Computed values

Sm2Si2O7 (Fd-3m, no. 227) was studied in a search for hops corrected in HSE06 (with a learned potential, which alone relaxed some or all structures), where its HSE06-calculated migration energy Em of H_i along the easiest route equals 0.898 eV.
Within a search for hops corrected in HSE06 (with a learned potential, which alone relaxed some or all structures), SrWO4 (P4/nbm, no. 125) (ion: H, by: interstitial, directions: 1) is found to have a HSE06-calculated migration energy Em of H_i along the easiest route of 0.683 eV.
PrInO3 (Pnma) was studied in a search for hops corrected in HSE06 (with a learned potential, which alone relaxed some or all structures), where its HSE06-calculated migration energy Em of H_i along the easiest route equals 0.548 eV.
Within a search for hops corrected in HSE06 (with a learned potential, which alone relaxed some or all structures), Ca2HfO4 (Pbam) (ion: H, by: interstitial, directions: 1) is found to have a HSE06-calculated migration energy Em of H_i along the easiest route of 0.438 eV.
Within HSE06 (on a learned potential's structures, which DFT didn't relax again where its forces were small, with any size correction from that potential's own relaxations, and in HSE06's lattice), orthorhombic VPO4 (Cmcm, no. 63) is found to have a HSE06-calculated migration energy Em of H_i along the easiest route of 0.131 eV.
Within a search for hops corrected in HSE06 (with a learned potential, which alone relaxed some or all structures), AlGeO3 (P-31m, no. 162) is found to have a HSE06-calculated migration energy Em of H_i along the easiest route of 0.828 eV.
Within a search for hops corrected in HSE06 (with a learned potential, which alone relaxed some or all structures), GdNbO4 (C2/c, no. 15) is found to have a HSE06-calculated migration energy Em of H_i along the easiest route of 0.411 eV.